Calculated properties

amorphous Ga-Zn mixed oxide with a molar Ga-to-Zn ratio of 1:1, O atom (bonded to 2 Ga and 2 Zn; to 1 Ga and 2 Zn without the defect; 3.90 Å from the defect) at an O vacancy holding two H (charge 0; as two H on metals; the missing O was bonded to 2 Ga and 1 Zn; nearest metals Ga at 1.8 Å, Zn at 2.0 Å, Zn at 3.0 Å, Zn at 3.1 Å and Ga at 3.2 Å) | HSE06 on r²SCAN geometries (remark: such values missed their lab check; a learned potential made the glass; includes a lasting rearrangement of the glass) | quadrupole coupling C_Q of ¹⁷O: -4.01 MHz
amorphous Ga-Zn mixed oxide with a molar Ga-to-Zn ratio of 2:1, Ga atom (bonded to 4 O; 3.54 Å from the defect) at an O vacancy with one H 2.0 Å away (charge -1; as H on metal; the missing O was bonded to 2 Ga and 2 Zn; the metals nearest to the vacant site are Ga at 1.5 Å, Zn at 1.6 Å, Ga at 2.0 Å, Zn at 2.7 Å and Zn at 2.8 Å) | r²SCAN (remark: such values missed their lab check; a learned potential made the glass; metals trap two of the electrons; the sign means little, as η is near 1) | quadrupole coupling C_Q of ⁷¹Ga: -12.0 MHz | field-gradient asymmetry η: 0.95
low-cristobalite SiO2(101) carrying 4.9 single (Q³) SiOH groups per 100 Å², reaction Ga-O-H* + AlMe3 → Ga-O-AlMe2* + CH4 (next cycle's ligand exchange; following O-H* + GaMe3 → O-GaMe2* + CH4 and then O-GaMe2* + H2O → O-GaMe(OH)* + CH4 and then O-GaMe(OH)* + H2O → O-Ga(OH)2* + CH4; the grafted Ga is bonded to one O and one OH of the surface), 1.63 nm² cell | r²SCAN+rVV10 (remark: the starting surface has a lower form) | highest occupied level of the slab (before the step, relative to vacuum): -7.76 eV | lowest unoccupied level of the slab (before the step, relative to vacuum): -1.70 eV | change in the cell's outward dipole (at the transition state, from the surface before the step): 0.10 e Å
NF3 on clean InP(110), coverage 0.68 per nm², reacted: split into N (on In and P), 2 × F (on P) and F (on In), 3 F-N bonds opened | r²SCAN+rVV10 (remark: this method missed its lab check; other products may be lower) | reactive adsorption energy from the gas (negative if exothermic): -8.31 eV
alpha-Al2O3 (R-3c), F(O)-C(Al) pair, charge +3, spin 1/2, about C1 symmetry, nucleus: Al with 6 O at 1.83 to 2.00 Å, 1.88 Å from the atom with the most spin | DD-PBE0 on HSE06 geometries (remark: the sign means little, as η is near 1) | quadrupole coupling eQVzz/h of ²⁷Al: 2.32 MHz
the gas-phase protolysis TaF5 + HBr → TaBrF4 + HF | ωB97X-D3(BJ) | activation entropy at 298 K and 1 bar (from separated reactants, singlet path): -140.9 J/(mol K) | zero-point contribution to the activation enthalpy (from separated reactants, singlet path): 0.2 kJ/mol
reaction Zr(CH3O)(MeCp)2(CH3)* → Zr(CH3O)(MeCp)2(CH2)* + H* on Al-terminated D023-ZrAl3(110) | optB88-vdW//rev-vdW-DF2 (remark: the same calculation in rev-vdW-DF2 missed its lab check) | activation barrier from the adsorbed reactant: 0.72 eV | energy of the transition state relative to the gas-phase reactant: -0.75 eV
β-Si3N4 (P6_3/m), Rh(i) center, charge 0, spin 1/2, about C1 symmetry, nucleus: N with 3 Si at 1.74 to 1.76 Å and 1 Rh at 2.43 Å, 2.43 Å from the atom with the most spin | r²SCAN on HSE06 geometries (remark: in a test radical the isotropic part was over 25% off the all-electron value) | isotropic ¹⁴N hyperfine coupling a: 3.51 MHz | axial ¹⁴N hyperfine coupling b (A∥ = a + 2b): 1.27 MHz
diffusion of the pair of substitutional Ti and a vacancy on Al sites along the Σ5 (310)[001] symmetric tilt grain boundary in CsCl-type IrAl | RPBE (remark: not checked against measurements) | segregation energy from the same defect in bulk IrAl (negative if bound): -0.30 eV
SiH3SiH2SiH2 adsorbed on Si-terminated tetragonal MoSi2(112) precovered with 6.5 Br per nm², 1.24 nm² cell | rev-vdW-DF2 (remark: the surface itself rearranges; the layer rearranges into a higher form than its reference, and a lower one may exist; the layer has a lower arrangement that the search missed) | shortest bond from adsorbate Si to surface Si: 2.37 Å | longest Si-H bond length within the adsorbate: 1.50 Å | Si-Si bond length within the adsorbate: 2.35 Å
Ru(10-10) with 1.1 O per nm² on its terrace, etch step *Ru + *O → RuO(g) (the Ru is an adatom, and takes O from the terrace), 0.92 nm² cell | RPBE//r²SCAN+rVV10 (remark: not checked against measurements; a structure isn't fully relaxed; its electronic state is in doubt; r2SCAN+rVV10's magnetism here may be an artefact) | reaction energy (to the adsorbed products, before desorption): -0.04 eV
In-Ga-Zn oxide (amorphous, 4:1:1 metal atomic ratio), O atom (bonded to 3 In and 1 Ga at 1.88 to 2.57 Å), defect-free, quenched sample 5 | LAK on r²SCAN geometries (remark: such values missed their lab check; a learned potential made the glass) | quadrupole coupling C_Q of ¹⁷O: -3.06 MHz
4H-SiC, Ti(Si)-Mg(Si) pair, 4H polytype, charge -2, on the Si site with 4 C at 1.88 to 1.89 Å | r²SCAN (remark: such values missed their lab check) | initial-state Si 2p binding-energy shift from the perfect crystal (one atom 2.7 Å from the defect's centre, the higher in value of 2 sorts there): -0.89 eV | initial-state C 1s binding-energy shift from the perfect crystal (one atom 3.4 Å from the defect's centre): -1.06 eV | initial-state Si 2p binding-energy shift from the perfect crystal (one atom 3.4 Å from the defect's centre): -0.94 eV | initial-state Si 2p binding-energy shift from the perfect crystal (one atom 3.5 Å from the defect's centre): -0.65 eV | initial-state C 1s binding-energy shift from the perfect crystal (one atom 3.5 Å from the defect's centre): -1.91 eV | initial-state Si 2p binding-energy shift from the perfect crystal (one atom 4.0 Å from the defect's centre): -0.93 eV
amorphous In-Zn mixed oxide with a molar In-to-Zn ratio of 5:1, O atom (bonded to 3 In and 1 Zn; 3.00 Å from the defect) at an O vacancy (charge +2; the missing O was bonded to 1 In and 2 Zn; nearest metals Zn at 2.0 Å, Zn at 2.1 Å, In at 2.3 Å, Zn at 3.2 Å and In at 3.6 Å) | HSE06 on r²SCAN geometries (remark: such values missed their lab check; a learned potential made the glass) | quadrupole coupling C_Q of ¹⁷O: 2.58 MHz
ZnSe:Li (F-43m, [Li] = 1.4×10²¹ cm⁻³, 6.25% of the Zn sublattice), periodic array of neutral dopants, at the undoped r2SCAN lattice, no spin-orbit coupling | TASK on r²SCAN geometries (remark: not checked against measurements) | Fermi level below the valence band edge (undoped host with as many holes in jellium): 0.226 eV
H3PO4-mediated Sn–O bond scission in the SnO2 model cluster Sn(OH)3-OSn(OH)3 in water, no further explicit waters, etchant at 1 mol/L, a path on which the metal first binds the new group | ωB97M-V/SMD//B3LYP-D4 (remark: this method missed its lab check; includes the metal's uptake of water; the metal may hold too few waters; forms with a further bridge, which can be much lower, were left out) | Gibbs energy of the reactant complex relative to the separated reactants (25 °C): -9.9 kJ/mol | Gibbs energy of the first transition state relative to the separated reactants (Sn-O forms and H transfer, 25 °C): -7.2 kJ/mol | Gibbs energy of the first intermediate relative to the separated reactants (with the bond whole and a new group other than water on the metal, 25 °C): -52.8 kJ/mol | Gibbs energy of the second transition state relative to the separated reactants (Sn-O forms and H transfer, 25 °C): -8.4 kJ/mol | Gibbs energy of the second intermediate relative to the separated reactants (with the bond whole and a new group other than water on the metal, 25 °C): -46.5 kJ/mol | Gibbs energy of the third transition state relative to the separated reactants (Sn-O breaks, 25 °C): -31.8 kJ/mol